Simulation summary

Q: What does MGGAC give for LaVN₂ [#123]?
A: The density of states within about 0.4 eV of the Fermi level is 0.324 states/eV per atom.

Task: estimate the SCAN result for CuAl₅ [#123].
Answer: density of states within about 0.4 eV of the Fermi level 0.351 states/eV per atom